Relaxed structures from a DFT study of Ta on Hf's site near the interface of monoclinic HfO2(001) on amorphous SiO2

They can include metastable forms and reference structures, such as a clean host or a free molecule. Learned potentials proposed many of the starting structures, and made any amorphous part.

A periodic cell (Hf49O178Si39Ta, charge -2, net moment 1 μB), relaxed in r2SCAN:
267
Lattice="11.4649 0 0 0.1224 11.5557 0 0 0 26.6217" pbc="T T T"
O 0.525 4.068 0.04
O 10.502 1.82 0.109
O 2.868 8.662 0.088
O 7.892 8.788 0.098
O 3.45 11.314 0.091
O 1.118 6.781 0.167
O 6.186 4.193 0.298
O 2.764 2.287 0.492
O 9.639 5.302 0.502
O 0.56 9.35 0.515
O 7.446 0.23 0.65
Hf 5.658 11.398 0.751
O 5.187 7.072 0.985
Hf 9.953 9.011 0.99
Ta 3.226 6.761 1.098
Hf 0.789 2.241 1.236
Hf 7.784 4.483 1.257
Hf 9.118 0.781 1.415
Hf 4.755 3.218 1.406
Hf 0.136 5.578 1.563
Hf 2.405 10.092 1.567
Hf 6.729 7.918 1.651
O 1.198 0.328 1.781
O 8.318 2.674 1.81
O 3.588 4.82 1.769
O 5.878 9.729 1.909
O 10.61 7.356 1.978
O 5.505 1.445 2.38
O 7.745 6.165 2.448
O 10.132 10.688 2.394
O 0.923 3.78 2.546
O 3.297 8.428 2.628
O 10.818 1.758 2.747
O 8.598 8.677 2.723
O 6.312 4.019 2.827
O 1.675 6.32 2.767
O 3.892 10.998 2.752
O 10.334 5.125 3.225
O 8.167 0.568 3.309
O 3.569 2.841 3.255
O 1.237 9.757 3.283
O 5.951 7.611 3.569
Hf 0.216 0.016 3.663
Hf 7.154 2.297 3.704
Hf 2.67 4.643 3.663
Hf 9.494 6.989 3.701
Hf 4.857 9.358 3.757
Hf 3.989 1.054 4.042
Hf 1.799 7.952 4.139
Hf 8.671 10.294 4.102
Hf 10.881 3.371 4.159
Hf 6.332 5.698 4.184
O 1.946 0.79 4.413
O 8.871 3.054 4.502
O 4.359 5.369 4.512
O 11.232 7.58 4.544
O 6.666 10.076 4.465
O 5.884 1.319 5.053
O 1.33 3.647 5.101
O 8.238 5.937 5.115
O 10.556 10.562 5.05
O 3.679 8.247 5.188
O 11.159 1.48 5.345
O 6.619 3.778 5.387
O 2.078 6.099 5.394
O 8.956 8.399 5.374
O 4.377 10.731 5.352
O 3.611 2.033 5.928
O 1.378 8.982 5.925
O 10.513 4.386 5.97
O 8.295 11.286 5.959
O 5.976 6.572 6.084
Hf 1.604 1.749 6.288
Hf 10.861 8.631 6.336
Hf 6.291 10.974 6.309
Hf 8.491 4.05 6.355
Hf 3.941 6.362 6.382
Hf 9.91 0.435 6.724
Hf 5.336 2.757 6.729
Hf 0.794 5.076 6.775
Hf 7.713 7.353 6.793
Hf 3.125 9.659 6.755
O 2.146 11.45 7.044
O 8.963 2.232 7.126
O 4.363 4.528 7.136
O 6.716 9.126 7.093
O 11.324 6.866 7.216
O 6.223 1.054 7.673
O 1.667 3.365 7.712
O 10.894 10.282 7.651
O 8.596 5.656 7.773
O 4.019 7.96 7.784
O 4.791 10.525 7.94
O 0.118 1.302 7.955
O 7.021 3.635 7.985
O 2.455 5.933 8.032
O 9.364 8.203 8.032
O 2.018 9.306 8.515
O 8.867 0.107 8.56
O 4.294 2.445 8.557
O 11.195 4.738 8.628
O 6.69 7.063 8.687
Hf 5.681 8.814 8.948
Hf 1.097 11.123 8.879
Hf 7.91 1.883 8.954
Hf 3.334 4.219 8.975
Hf 10.24 6.519 9.072
Hf 4.726 0.61 9.297
Hf 0.184 2.916 9.374
Hf 7.128 5.217 9.429
Hf 9.402 9.838 9.361
Hf 2.509 7.559 9.456
O 2.719 0.245 9.673
O 7.413 9.55 9.719
O 9.656 2.547 9.787
O 5.082 4.956 9.826
O 0.538 7.126 9.914
O 11.285 10.125 10.217
O 6.6 0.79 10.253
O 2.061 3.165 10.31
O 8.975 5.435 10.43
O 4.434 7.739 10.404
O 7.244 3.406 10.511
O 5.154 10.22 10.526
O 0.465 0.997 10.553
O 2.811 5.604 10.639
O 9.706 7.941 10.729
O 4.353 1.591 11.09
O 2.122 8.841 11.118
O 8.995 10.939 11.157
O 11.274 3.836 11.272
Hf 2.349 1.2 11.521
O 6.708 6.125 11.522
Hf 9.169 3.537 11.575
Hf 4.719 5.904 11.618
Hf 7.083 10.442 11.614
Hf 0.128 8.254 11.707
Hf 6.227 2.173 11.798
Hf 10.771 11.534 11.846
Hf 3.87 9.456 11.904
Hf 1.558 4.563 12.03
Hf 8.438 6.984 12.328
O 7.551 8.729 12.356
O 3.044 11.134 12.37
O 5.041 3.851 12.471
O 1.462 6.884 12.582
O 11.037 9.835 12.733
O 7.253 0.6 12.944
O 9.686 1.628 12.867
O 2.569 2.869 12.853
O 4.011 7.718 13.028
O 7.599 3.049 13.147
O 9.343 4.908 13.077
O 5.477 10.471 13.108
O 0.723 0.654 13.161
O 10.487 7.05 13.164
O 3.293 5.388 13.27
Si 4.044 3.077 13.512
O 4.813 1.572 13.623
Si 2.721 6.875 13.588
Si 8.275 1.67 13.678
O 0.488 4.766 13.668
Si 10.58 5.55 13.908
Si 5.056 0.027 14.244
O 8.063 6.906 14.338
O 1.615 9.812 14.28
Si 0.845 11.278 14.465
O 3.938 3.522 15.025
O 2.297 7.38 15.081
O 3.944 11.011 15.093
O 10.801 11.027 15.07
O 8.229 1.634 15.315
O 6.135 0.221 15.429
O 10.402 5.376 15.525
Si 1.605 8.775 15.536
O 8.946 9.114 15.511
O 1.533 0.394 15.728
Si 8.214 7.66 15.726
O 11.514 8.631 15.942
Si 10.337 9.764 15.98
Si 6.903 1.365 16.248
Si 2.91 11.092 16.307
O 6.762 7.858 16.404
O 6.015 2.726 16.454
Si 4.62 3.567 16.466
O 2.436 9.572 16.697
O 4.784 5.141 16.792
Si 10.241 5.862 17.046
O 9.023 6.915 16.959
O 3.521 2.944 17.471
O 10.188 10.293 17.489
O 3.414 0.286 17.587
O 0.133 6.581 17.568
O 4.561 7.699 17.64
O 7.206 0.774 17.728
Si 6.073 8.306 17.774
Si 4.183 6.14 17.918
O 6.308 9.893 17.88
O 2.6 5.981 18.094
O 9.994 4.698 18.199
Si 3.072 1.679 18.348
O 1.493 1.712 18.666
Si 7.02 11.073 18.727
Si 1.19 6.373 18.759
Si 10.049 10.572 19.055
O 6.62 7.687 19.188
O 4.92 5.671 19.278
O 10.73 0.37 19.41
O 8.456 10.673 19.392
O 1.348 7.721 19.622
O 3.966 1.747 19.677
Si 10.687 4.39 19.663
O 0.635 5.188 19.712
Si 0.368 1.474 19.812
O 10.994 2.837 19.95
O 10.754 9.38 19.902
O 5.93 11.382 19.88
Si 6.098 6.433 20.07
O 7.341 5.448 20.313
O 1.818 10.146 20.435
Si 0.737 8.926 20.484
Si 4.809 0.809 20.679
O 9.765 4.864 20.909
O 1.164 1.023 21.171
O 5.83 1.747 21.489
Si 8.301 5.033 21.547
O 5.436 6.823 21.507
O 3.661 0.022 21.55
Si 2.179 11.264 21.572
O 5.173 4.203 22.01
O 0.559 8.493 22.037
O 7.719 3.623 22.156
Si 6.219 3.019 22.388
Si 5.011 5.708 22.612
O 8.287 6.235 22.655
O 1.683 10.643 23.001
O 3.549 5.886 23.208
Si 0.723 9.359 23.4
O 6.06 2.452 23.9
O 6.033 5.802 23.856
O 10.736 9.822 23.909
Si 7.397 6.627 23.979
O 7.063 8.178 24.24
O 10.101 0.697 24.334
O 11.225 2.968 24.412
O 1.721 4.64 24.361
O 8.247 10.399 24.494
O 3.544 1.412 24.593
Si 3.216 5.17 24.648
O 1.328 8.458 24.587
O 10.725 5.501 24.741
Si 9.774 10.758 24.801
Si 4.816 2.413 24.922
O 4.162 3.875 24.914
Si 0.333 4.342 25.058
Si 11.089 1.592 25.21
O 8.167 6.045 25.273
Si 7.233 9.412 25.311
O 1.124 1.025 25.625
O 5.917 10.212 25.737
O 3.419 6.142 25.849
Si 9.703 6.229 25.764
Si 2.751 1.074 25.976
O 10.132 7.747 25.974
Si 1.362 8.274 26.194
O 5.236 1.837 26.388
O 9.944 10.749 26.411

A periodic cell (Hf49O178Si39Ta, charge -1, net moment 2 μB), relaxed in r2SCAN:
267
Lattice="11.4649 0 0 0.1224 11.5557 0 0 0 26.6217" pbc="T T T"
O 10.479 1.862 0.123
O 0.544 4.075 0.099
O 1.14 6.773 0.148
O 2.889 8.592 0.116
O 7.978 8.917 0.142
O 3.385 11.262 0.061
O 6.118 3.83 0.253
O 2.769 2.27 0.512
O 9.636 5.347 0.535
O 6.602 6.401 0.543
O 0.591 9.358 0.479
O 7.408 0.192 0.7
Hf 5.637 11.298 0.68
Hf 9.998 9.053 0.973
Hf 7.566 4.706 1.143
Hf 0.773 2.217 1.247
Ta 3.053 6.679 1.165
Hf 9.058 0.868 1.428
Hf 4.681 3.113 1.38
Hf 0.097 5.566 1.606
Hf 2.397 10.06 1.561
Hf 6.928 7.869 1.697
O 1.203 0.305 1.804
O 8.27 2.74 1.823
O 5.74 9.531 1.772
O 3.638 4.863 1.854
O 10.654 7.381 2.029
O 5.467 1.437 2.385
O 10.108 10.712 2.409
O 0.917 3.754 2.569
O 3.248 8.338 2.621
O 7.865 6.116 2.727
O 8.614 8.656 2.72
O 3.905 10.943 2.741
O 10.813 1.745 2.763
O 6.237 4.082 2.792
O 1.658 6.254 2.866
O 8.144 0.589 3.324
O 3.498 2.789 3.267
O 10.409 5.139 3.302
O 1.221 9.722 3.28
O 5.78 7.455 3.379
Hf 7.165 2.359 3.626
Hf 2.661 4.585 3.726
Hf 9.517 6.964 3.748
Hf 4.845 9.285 3.692
Hf 0.34 11.55 3.659
Hf 4.006 1.014 4.035
Hf 8.681 10.31 4.079
Hf 10.881 3.345 4.173
Hf 6.352 5.658 4.219
Hf 1.777 7.936 4.171
O 1.953 0.736 4.44
O 6.664 9.985 4.409
O 8.873 3.065 4.522
O 4.345 5.321 4.56
O 11.261 7.547 4.617
O 5.887 1.31 5.036
O 1.326 3.613 5.137
O 10.555 10.536 5.058
O 8.261 5.923 5.241
O 3.669 8.223 5.18
O 4.39 10.692 5.332
O 11.161 1.452 5.352
O 6.621 3.776 5.389
O 2.077 6.071 5.449
O 8.963 8.386 5.385
O 3.615 2.023 5.927
O 1.381 8.989 5.945
O 8.288 11.273 5.927
O 10.524 4.354 6.01
O 5.97 6.632 6.06
Hf 1.612 1.717 6.287
Hf 6.291 10.949 6.266
Hf 8.505 4.049 6.366
Hf 3.948 6.336 6.391
Hf 10.865 8.611 6.356
Hf 9.915 0.399 6.708
Hf 5.341 2.725 6.709
Hf 3.14 9.641 6.746
Hf 0.798 5.047 6.803
Hf 7.729 7.333 6.817
O 8.985 2.212 7.141
O 6.733 9.12 7.107
O 2.17 11.434 7.068
O 4.404 4.519 7.176
O 11.335 6.845 7.262
O 6.231 1.027 7.658
O 1.677 3.337 7.737
O 10.898 10.27 7.66
O 8.601 5.634 7.838
O 4.022 7.948 7.79
O 4.798 10.512 7.933
O 0.118 1.276 7.96
O 7.037 3.612 8.008
O 9.371 8.184 8.048
O 2.471 5.904 8.066
O 8.839 0.065 8.528
O 2.023 9.282 8.521
O 4.303 2.41 8.554
O 11.183 4.697 8.661
O 6.676 7.019 8.706
Hf 7.931 1.857 8.905
Hf 5.685 8.798 8.94
Hf 1.111 11.098 8.88
Hf 3.347 4.189 8.985
Hf 10.254 6.501 9.085
Hf 4.726 0.581 9.284
Hf 0.186 2.874 9.38
Hf 9.4 9.822 9.36
Hf 7.125 5.19 9.454
Hf 2.516 7.544 9.459
O 2.73 0.226 9.69
O 7.413 9.519 9.735
O 9.656 2.425 9.883
O 5.116 4.873 9.882
O 0.552 7.095 9.939
O 11.278 10.11 10.217
O 6.609 0.822 10.258
O 2.046 3.151 10.324
O 4.445 7.717 10.412
O 7.355 3.277 10.55
O 8.982 5.38 10.457
O 5.155 10.214 10.519
O 0.481 0.974 10.552
O 2.846 5.58 10.652
O 9.707 7.911 10.736
O 4.339 1.597 11.087
O 2.128 8.843 11.12
O 8.982 10.948 11.143
O 11.275 3.842 11.284
Hf 2.335 1.188 11.536
O 6.727 6.101 11.538
Hf 9.238 3.61 11.608
Hf 4.723 5.907 11.637
Hf 7.078 10.438 11.605
Hf 0.134 8.25 11.711
Hf 6.151 2.177 11.797
Hf 10.765 11.525 11.831
Hf 3.87 9.454 11.908
Hf 1.578 4.569 12.038
Hf 8.435 7.005 12.366
O 7.556 8.741 12.375
O 3.055 11.134 12.387
O 5.023 3.828 12.5
O 1.478 6.877 12.577
O 11.013 9.831 12.724
O 9.655 1.636 12.817
O 7.223 0.65 12.89
O 2.553 2.867 12.863
O 4.019 7.718 13.032
O 0.709 0.647 13.147
O 7.621 3.057 13.065
O 9.383 4.907 13.125
O 5.485 10.476 13.097
O 10.5 7.058 13.17
O 3.306 5.389 13.28
Si 4.015 3.068 13.549
O 4.782 1.561 13.631
Si 2.727 6.878 13.598
Si 8.261 1.687 13.658
O 0.513 4.776 13.675
Si 10.621 5.579 13.943
Si 5.039 0.009 14.25
O 1.604 9.803 14.266
O 8.069 6.909 14.352
Si 0.84 11.273 14.458
O 3.908 3.516 15.053
O 2.293 7.381 15.082
O 3.948 10.96 15.096
O 10.796 11.027 15.058
O 8.207 1.656 15.285
O 6.141 0.22 15.405
O 10.45 5.425 15.548
Si 1.588 8.773 15.532
O 8.93 9.12 15.525
O 1.547 0.398 15.698
Si 8.2 7.665 15.748
O 11.493 8.619 15.911
Si 10.331 9.765 15.979
Si 6.893 1.363 16.243
Si 2.905 11.085 16.305
O 6.001 2.719 16.447
O 6.739 7.852 16.398
Si 4.609 3.57 16.49
O 2.401 9.577 16.698
O 4.782 5.145 16.798
O 8.999 6.908 16.971
Si 10.243 5.888 17.075
O 3.514 2.952 17.493
O 10.216 10.304 17.483
O 3.427 0.293 17.562
O 0.096 6.648 17.626
O 4.538 7.704 17.629
O 7.215 0.758 17.707
Si 6.055 8.297 17.776
Si 4.153 6.147 17.913
O 6.308 9.882 17.877
O 2.565 5.988 18.047
O 10.015 4.686 18.18
Si 3.071 1.669 18.35
O 1.491 1.679 18.653
Si 7.03 11.06 18.72
Si 1.187 6.386 18.777
Si 10.064 10.562 19.055
O 6.596 7.661 19.182
O 4.856 5.68 19.288
O 10.733 0.359 19.432
O 8.468 10.654 19.373
O 3.966 1.728 19.673
Si 10.695 4.377 19.65
O 0.637 5.186 19.712
O 1.394 7.715 19.657
Si 0.378 1.462 19.816
O 11.011 2.829 19.938
O 10.778 9.361 19.882
O 5.947 11.38 19.872
Si 6.067 6.407 20.065
O 7.292 5.386 20.263
O 1.834 10.156 20.438
Si 0.759 8.931 20.488
Si 4.826 0.806 20.674
O 9.742 4.844 20.868
O 1.188 1.03 21.172
O 5.847 1.763 21.457
Si 8.278 5.023 21.497
O 5.435 6.803 21.513
O 3.688 0.021 21.555
Si 2.205 11.274 21.574
O 0.562 8.516 22.043
O 5.156 4.194 22.064
O 7.71 3.634 22.168
Si 6.219 3.01 22.398
O 8.273 6.276 22.539
Si 5.04 5.71 22.65
O 1.715 10.656 23.006
O 3.61 5.92 23.314
Si 0.75 9.38 23.399
O 6.052 2.377 23.888
O 6.095 5.809 23.862
Si 7.479 6.606 23.938
O 10.781 9.854 23.939
O 10.115 0.742 24.33
O 7.203 8.151 24.28
O 11.263 3.013 24.442
O 1.828 4.623 24.473
O 8.285 10.435 24.495
O 3.468 1.428 24.553
O 1.372 8.46 24.569
Si 3.319 5.163 24.739
O 10.876 5.566 24.797
Si 9.809 10.8 24.807
Si 4.806 2.347 24.905
O 4.229 3.84 24.955
Si 0.41 4.358 25.111
O 8.33 5.911 25.104
Si 11.081 1.637 25.227
Si 7.313 9.412 25.314
O 1.101 1.06 25.687
O 5.944 10.165 25.679
Si 9.76 6.225 25.763
Si 2.746 1.064 25.969
O 3.569 6.095 25.98
O 10.142 7.757 25.997
Si 1.387 8.271 26.165
O 5.129 1.64 26.344
O 9.984 10.798 26.417

A periodic cell (Hf49O178Si39Ta, charge -1), relaxed in r2SCAN:
267
Lattice="11.4649 0 0 0.1224 11.5557 0 0 0 26.6217" pbc="T T T"
O 0.52 4.054 0.024
O 10.498 1.822 0.105
O 2.871 8.676 0.1
O 7.875 8.769 0.094
O 3.453 11.337 0.091
O 1.137 6.848 0.159
O 6.223 4.193 0.311
O 2.785 2.31 0.517
O 9.661 5.306 0.503
O 0.57 9.398 0.519
O 7.451 0.214 0.662
Hf 5.666 11.389 0.74
O 5.154 6.986 1.005
Hf 9.951 9.002 0.989
Ta 3.176 6.727 1.062
Hf 0.796 2.253 1.225
Hf 7.83 4.469 1.259
Hf 9.13 0.768 1.407
Hf 4.784 3.233 1.429
Hf 0.229 5.59 1.533
Hf 6.7 7.879 1.629
Hf 2.414 10.123 1.562
O 1.203 0.338 1.782
O 8.329 2.652 1.82
O 3.671 4.871 1.832
O 5.85 9.696 1.884
O 10.657 7.369 1.983
O 5.509 1.438 2.395
O 7.757 6.15 2.449
O 10.139 10.679 2.401
O 0.964 3.783 2.549
O 3.275 8.376 2.584
O 10.826 1.767 2.742
O 8.594 8.659 2.704
O 6.343 4.001 2.843
O 1.762 6.329 2.812
O 3.894 10.983 2.76
O 10.368 5.119 3.226
O 8.176 0.549 3.311
O 3.598 2.847 3.282
O 1.256 9.77 3.285
O 5.951 7.594 3.557
Hf 0.218 0.016 3.654
Hf 7.165 2.273 3.703
Hf 2.667 4.603 3.704
Hf 9.517 6.97 3.671
Hf 4.854 9.333 3.741
Hf 4 1.038 4.045
Hf 10.881 3.373 4.144
Hf 1.806 7.962 4.136
Hf 8.675 10.271 4.085
Hf 6.338 5.684 4.171
O 1.955 0.791 4.414
O 8.877 3.049 4.507
O 4.35 5.39 4.508
O 11.241 7.578 4.549
O 6.659 10.06 4.454
O 10.559 10.543 5.049
O 5.888 1.303 5.064
O 1.33 3.624 5.112
O 8.245 5.92 5.112
O 3.692 8.224 5.188
O 11.161 1.461 5.342
O 6.619 3.767 5.403
O 2.079 6.066 5.42
O 8.956 8.384 5.367
O 4.38 10.72 5.351
O 3.614 2.026 5.937
O 1.384 8.965 5.945
O 8.297 11.276 5.946
O 10.519 4.379 5.972
O 5.983 6.559 6.085
Hf 1.605 1.735 6.281
Hf 8.5 4.056 6.342
Hf 10.864 8.619 6.326
Hf 6.297 10.958 6.295
Hf 3.946 6.355 6.383
Hf 9.919 0.409 6.7
Hf 5.336 2.744 6.725
Hf 3.131 9.65 6.743
Hf 0.797 5.061 6.781
Hf 7.721 7.34 6.776
O 2.151 11.439 7.047
O 8.98 2.23 7.131
O 6.719 9.109 7.098
O 4.373 4.521 7.153
O 11.325 6.85 7.229
O 10.898 10.275 7.648
O 6.231 1.045 7.676
O 1.672 3.353 7.725
O 8.595 5.652 7.777
O 4.023 7.953 7.788
O 4.798 10.52 7.94
O 0.116 1.293 7.954
O 7.035 3.628 8.007
O 9.366 8.196 8.031
O 2.46 5.921 8.052
O 8.851 0.085 8.533
O 2.029 9.3 8.521
O 4.303 2.431 8.568
O 11.172 4.708 8.636
O 6.692 7.036 8.704
Hf 7.93 1.871 8.902
Hf 5.687 8.802 8.941
Hf 1.105 11.112 8.871
Hf 3.336 4.206 8.977
Hf 10.248 6.515 9.059
Hf 4.725 0.593 9.289
Hf 9.399 9.831 9.348
Hf 0.179 2.893 9.37
Hf 7.12 5.204 9.433
Hf 2.513 7.556 9.452
O 2.724 0.248 9.677
O 7.41 9.545 9.723
O 9.653 2.443 9.877
O 5.11 4.897 9.868
O 0.543 7.114 9.918
O 11.276 10.121 10.209
O 6.61 0.834 10.264
O 2.04 3.167 10.316
O 8.979 5.386 10.417
O 4.445 7.729 10.409
O 0.475 0.988 10.546
O 7.347 3.292 10.545
O 5.153 10.227 10.519
O 2.839 5.596 10.645
O 9.7 7.921 10.731
O 4.336 1.606 11.091
O 2.125 8.849 11.116
O 8.983 10.955 11.143
O 11.269 3.867 11.272
Hf 2.329 1.204 11.529
O 6.727 6.112 11.537
Hf 9.231 3.63 11.593
Hf 4.723 5.923 11.63
Hf 7.075 10.459 11.6
Hf 0.128 8.261 11.701
Hf 6.149 2.193 11.797
Hf 10.764 11.536 11.826
Hf 3.866 9.468 11.905
Hf 1.571 4.586 12.034
Hf 8.429 7.027 12.364
O 7.54 8.755 12.368
O 3.045 11.147 12.376
O 5.019 3.846 12.496
O 1.472 6.886 12.57
O 11.021 9.842 12.719
O 9.655 1.654 12.806
O 7.223 0.666 12.89
O 2.549 2.884 12.857
O 4.013 7.732 13.029
O 0.709 0.669 13.143
O 7.621 3.074 13.061
O 9.371 4.936 13.104
O 5.479 10.498 13.096
O 10.496 7.08 13.174
O 3.3 5.404 13.277
Si 4.009 3.089 13.545
O 4.783 1.585 13.632
Si 2.72 6.893 13.593
Si 8.264 1.705 13.652
O 0.499 4.79 13.67
Si 10.608 5.594 13.937
Si 5.04 0.033 14.249
O 1.605 9.83 14.269
O 8.073 6.938 14.356
Si 0.843 11.3 14.456
O 3.895 3.531 15.053
O 2.284 7.404 15.075
O 3.947 10.995 15.1
O 10.797 11.057 15.051
O 8.212 1.676 15.28
O 6.144 0.241 15.403
O 10.422 5.419 15.542
Si 1.589 8.799 15.532
O 8.933 9.157 15.519
O 1.544 0.423 15.703
Si 8.216 7.698 15.749
O 11.495 8.654 15.923
Si 10.332 9.8 15.977
Si 6.896 1.39 16.235
Si 2.904 11.113 16.309
O 6.005 2.747 16.429
O 6.76 7.879 16.414
Si 4.612 3.593 16.482
O 2.409 9.6 16.698
O 4.787 5.168 16.785
O 9.035 6.956 16.97
Si 10.255 5.906 17.068
O 3.533 2.977 17.503
O 10.209 10.345 17.48
O 3.42 0.319 17.573
O 0.146 6.628 17.581
O 4.557 7.726 17.639
O 7.208 0.797 17.708
Si 6.067 8.336 17.782
Si 4.188 6.165 17.919
O 6.302 9.924 17.873
O 2.605 5.999 18.09
O 10.006 4.736 18.207
Si 3.074 1.699 18.36
O 1.492 1.723 18.659
Si 7.024 11.1 18.72
Si 1.206 6.404 18.769
Si 10.058 10.601 19.052
O 6.614 7.722 19.197
O 4.931 5.695 19.273
O 10.731 0.397 19.428
O 8.462 10.694 19.373
O 1.379 7.753 19.625
O 3.964 1.755 19.69
Si 10.698 4.42 19.671
O 0.643 5.223 19.721
Si 0.374 1.5 19.815
O 11.007 2.868 19.944
O 10.765 9.397 19.882
O 5.943 11.414 19.878
Si 6.102 6.46 20.074
O 7.349 5.478 20.312
O 1.82 10.184 20.431
Si 0.748 8.957 20.476
Si 4.815 0.823 20.691
O 9.773 4.886 20.914
O 1.18 1.063 21.172
O 5.83 1.761 21.509
Si 8.307 5.053 21.545
O 5.436 6.84 21.512
O 3.67 0.035 21.561
Si 2.183 11.297 21.572
O 5.168 4.219 22.015
O 0.564 8.524 22.028
O 7.72 3.644 22.149
Si 6.223 3.041 22.393
Si 5.02 5.724 22.617
O 8.296 6.25 22.657
O 1.671 10.683 22.998
O 3.56 5.902 23.226
Si 0.723 9.39 23.388
O 6.069 2.495 23.914
O 6.044 5.808 23.861
O 10.732 9.82 23.913
Si 7.408 6.636 23.98
O 7.059 8.186 24.232
O 10.114 0.694 24.338
O 11.22 2.973 24.395
O 1.729 4.645 24.37
O 8.247 10.405 24.501
O 3.556 1.457 24.606
Si 3.219 5.176 24.65
O 1.352 8.503 24.576
O 10.738 5.515 24.736
Si 9.774 10.76 24.805
Si 4.836 2.444 24.945
O 4.179 3.912 24.975
Si 0.328 4.342 25.046
Si 11.091 1.603 25.208
O 8.181 6.063 25.277
Si 7.233 9.412 25.306
O 1.137 1.067 25.644
O 5.915 10.215 25.729
Si 9.719 6.234 25.77
O 3.408 6.176 25.853
Si 2.766 1.109 25.986
O 10.148 7.757 25.979
Si 1.364 8.338 26.18
O 5.254 1.847 26.403
O 9.938 10.749 26.418
